Q: What does PBEsol at r2SCAN's lattice give for C on a lattice site neighboring a Co interstitial defect in silicon (charge 0, C2v symmetry, local vibrational mode: the 3rd highest of 3 found about its light atoms) (remark: further local modes may be missing)?
A: The harmonic wavenumber for a supercell of 64 lattice sites with single-k-point sampling is 598 cm-1.

Q: What does HSE06 on r2SCAN geometries give for a Zn atom (bonded to 3 O at 1.82 to 2.04 Å) in amorphous 1:1:2 indium-gallium-zinc oxide (defect-free quenched configuration #4) (remark: such values missed their lab check; a learned potential made the glass)?
A: The ⁶⁷Zn C_Q is 48.5 MHz.

Q: What does optB88-vdW//rev-vdW-DF2 give for the reaction MoO(OH)Br2* + H* → MoOBr2* + H2O* on Mo(321) (remark: this method puts whole depositions too far uphill; a pose with a barely broken bond is lower)?
A: The surface reaction energy ΔE, each adsorbate in its own cell is 1.23 eV.

Q: What does ωB97M-V/SMD//B3LYP-D4 with no outer waters give for RuO(O₂)(OH)₃⁻ (aq) (trigonal bipyramidal, triplet, ligand bound by 1 O; ligand, in any protonation state: peroxide) (remark: a ligand is largely a radical, so the oxidation state is only formal)?
A: The IAO charge on Ru is 1.67 e, the intrinsic atomic orbital (IAO) charge of the O₂ ligand is -0.65 e, the average net charge per OH⁻ ligand from IAO population analysis is -0.47 e, the O(oxo) IAO charge is -0.61 e, the maximum hydrogen IAO charge is 0.399 e and the Ru spin population is 0.59.